At the DFT (PBEsol) level, the band of the torsion of OH bonded to Si (mixed with the motion of the slab's own bonds; skeletal bend at Si bonded to four O; 5 modes per cell) on α-quartz SiO2(10-10) with 7.6 vicinal silanols per nm² (in-plane cell area of 1.3 nm²) (remark: not checked against measurements; less sure, as it couples to atoms that were held; rough, from few k-points) shows an infrared intensity (per cell, summed over both in-plane directions) of 370 km/mol.
At the r2SCAN+rVV10 level, the band of the Si-H stretch of SiH bonded to three Si (the higher in wavenumber of 2 such; one mode per cell) at the reacting site after the step Si-H* + SiMe3(NMe2) → Si-SiMe3* + HNMe2 on Si(110) with a full monolayer of H in on-top sites (in-plane cell area of 1.3 nm²) (remark: not checked against measurements; this method's intensities are noisy on Si and Ge, and weak ones by twofold or more; the product may have lower forms) shows an infrared intensity (per cell, field normal to the surface) of 2.9 km/mol.
At the DFT (PBEsol) level, the band of the N-H stretch of NH bonded to two Si (6 modes per cell) on β-Si3N4(10-10) functionalized with NH2 at 4.5/nm² and NH at 4.5/nm² (in-plane cell area of 1.3 nm²) (remark: not checked against measurements; rough, from few k-points) shows an infrared intensity (per cell, summed over both in-plane directions) of 450 km/mol.
At the DFT (PBEsol) level, the band of the bend of OH bonded to two Hf (the 3rd highest in wavenumber of 4 such; one mode per cell) at the reacting site after the step O-H* + SiMe3(NMe2) → O-SiMe3* + HNMe2 on hydroxylated (-111) surface of monoclinic HfO2 with 2.3 terminal OH/nm² and 2.3 bridging OH/nm² (in-plane cell area of 1.3 nm²) (remark: not checked against measurements; the product may have lower forms) shows an infrared intensity (per cell, field normal to the surface) of 3.5 km/mol.